orthorhombic Ni2RhP in Cmcm, orthorhombic / r2SCAN / net spin moment 0.00 μB per atom
Ba2MoO4 in I4/mmm, no spin / r2SCAN+rVV10 / V/N 15.3 Å³ per atom
cubic Pb7InTe8 in Fm-3m, cubic / r2SCAN+rVV10 / D_calc 7.98 g cm⁻³ / energy relative to competing phases 25 meV atom⁻¹ / cohesive energy per atom 3.23 eV atom⁻¹ / N(E_F) 0.32 per eV per atom
rhombohedral ZrTa2SnC2 in R-3m, rhombohedral / r2SCAN / V/N 15.1 Å³ per atom
triclinic LiBa7Ca8O16 in P1, triclinic / r2SCAN0 / V/N 17.3 Å³ per atom
rhombohedral CdPoO3 in R-3, rhombohedral, (10-11) surface / r2SCAN / surface energy σ 0.58 J/m^2
cubic BaSrAlNbO6 in F-43m, cubic, (100) surface / r2SCAN / surface energy σ 1.28 J/m^2
SbB3O6 in P63 / r2SCAN+rVV10 / D_calc 2.47 g cm⁻³ / energy relative to competing phases 121 meV atom⁻¹ / cohesive energy per atom 6.08 eV atom⁻¹
tetragonal Fe3Ni4 in I4/mmm, tetragonal / r2SCAN / max. atomic moment 3.10 μB / saturation magnetization 1.69 T / absolute value of the spin polarization at E_F 62 % / ferromagnetic stabilization energy relative to the lowest competing magnetic order 8 meV per magnetic atom
orthorhombic BaCaSiO4 in P212121, orthorhombic, (101) surface / r2SCAN / surface energy σ 1.00 J/m^2
monoclinic Ba5LaTh25P32 in P2/m, monoclinic / r2SCAN / D_calc 7.33 g cm⁻³ / cohesive energy per atom 5.95 eV atom⁻¹ / N(E_F) 0.417 per eV per atom
orthorhombic CuTe / r2SCAN+D4 / shear modulus μ 15 GPa / Young's modulus 39 GPa
tetragonal VSb4S8 in I-4m2, tetragonal / r2SCAN (remark: the magnetic order is undecided) / max. atomic moment 0.92 μB / saturation magnetization 0.03 T / absolute value of the spin polarization at E_F 100 % / ferromagnetic stabilization energy relative to the lowest competing magnetic order 2 meV per magnetic atom
orthorhombic CrFeCo3RhSi2 in Pmm2, orthorhombic, dilute solid solution of copper / r2SCAN / solution enthalpy ΔH_sol of copper 0.62 eV / copper solution energy E_sol at saturation 0.62 eV / ΔV_rel(Cu) -2.9 Å3 / excess of the dissolution enthalpy at saturation over its element-referenced value 0.00 eV
monoclinic Cu2SiSe3 in Cc, monoclinic, (100) surface / r2SCAN (remark: may be polar) / surface energy σ 0.51 J/m^2
tetragonal Hf7Ni8Sn4Sb4 in I-4m2, tetragonal / the study of doping limits (r2SCAN+rVV10, against HSE06's band edges) / E_F − E_V at the p-type doping limit 0.69 eV / n-type doping limit below the CBM -0.50 eV